Simulation summary

| Crystal | Symmetry | Functional | Remark | Result |
|---|---|---|---|---|
| AlZn₃Pd₄ | I4/mmm | HSE06 hybrid DFT | - | near-Fermi-level density of states (DOS, window half-width ≈ 0.2 eV) 0.268 states/eV per atom |
| ordered Pb₂CdSe₁.₅Te₁.₅ | Cm | DFT-LDA | doubtful: the gap is so narrow that the bands may be crossed or inverted | theoretical band gap Eg 0.12 eV |
| NiScLiGe | F4̄3m | rVV10 | - | compression modulus 98 GPa |
| Zr₂SiP₃ | P4̄m2 | MACE-MPA-0 (machine-learned potential) | - | heat of formation -0.91 eV atom⁻¹ |